Cs3Co2F9 in P63/mmc
functional: r2SCAN meta-GGA
net magnetic moment μ: 0.6 μB per atom

Nb3Mo3CoAg in R3
functional: DFT (PBE)
net magnetic moment μ: 0.2 μB per atom

CrCl3, sheet, on the lattice of CrBr3
functional: SCAN
net magnetic moment μ: 0.8 μB per atom

CoMnNiPd in No. 25
functional: DFT-LDA
net magnetic moment μ: 1.3 μB per atom

Fe2Pt2Cu3 in I4/mmm
functional: DFT (PBEsol)
net magnetic moment μ: 0.9 μB per atom

Mn3O6Te in No. 148, +1% uniaxial strain along [11-20]
functional: DFT (PBEsol)
net magnetic moment μ: 1.5 μB per atom

Fe2Ni in No. 139, started as Fmmm
functional: r2SCAN meta-GGA
net magnetic moment μ: 2.1 μB per atom

MgCo2F8 in I422
functional: PBE+U
net magnetic moment μ: 0.0 μB per atom

Co2Mn2O8Zn in No. 5
functional: r2SCAN meta-GGA
net magnetic moment μ: 0.5 μB per atom

CoMn2Ni in No. 225, at 6 GPa
functional: DFT (PBEsol)
net magnetic moment μ: 2.2 μB per atom

Ni3Pd2 in No. 139
functional: r2SCAN meta-GGA
net magnetic moment μ: 0.6 μB per atom

SiTiV in No. 216
functional: PW91
net magnetic moment μ: 1.2 μB per atom

Co2Fe2Ni7Ti in No. 115
functional: MS2
net magnetic moment μ: 1.1 μB per atom

F6SrTlV in No. 163
functional: r2SCAN meta-GGA
net magnetic moment μ: 0.2 μB per atom

Fe2RuNi2 in I4mm
functional: DFT (PBEsol)
remark: doubtful
net magnetic moment μ: 1.1 μB per atom

FePS3 in C2/m, -2.4% biaxial strain in the (001) plane
functional: rev-vdW-DF2
remark: not the ground state
net magnetic moment μ: 0.0 μB per atom